compound & symmetry & system & theory & calculated band gap [eV] \\
\hline
TaMo₃Se₆Te₂ & Cm & under uniaxial strain of +2% in the [100] direction & r2SCAN meta-GGA & 0.0 \\